r²SCAN+U run on Ra2VSi2O8 (P4bm) finished: magnetic moment = 0.00 μB per atom
r2SCAN run on Pd2Pt3Ga2 (C2/m) finished: electrons per atom (filled shells, Pd 4d) = 9.3, band centre from the Fermi level (filled shells, Pd 4d) = -2.91 eV, electrons per atom (filled shells, Pt 5d) = 9.0, band centre from the Fermi level (filled shells, Pt 5d) = -3.23 eV, electrons per atom (filled shells, Ga 4s) = 1.1, band centre from the Fermi level (filled shells, Ga 4s) = -7.60 eV